Simulation summary

[vdW-DF-C09] In3Al4P7 (R3m): electron band mass = 0.35 m_e
[DFT-PBEsol] Nb₂RuNiSn₂ (I4̄2d) (remark: doubtful: the gap is so narrow that the bands may be inverted): electron band mass = 0.69 m_e
[MGGAC] AgAl₃P₂Te₂ (P4̄m2): electron band mass = 0.43 m_e
[DFT-PBEsol] CsSnF2Br (Cm) (remark: doubtful): electron band mass = 0.93 m_e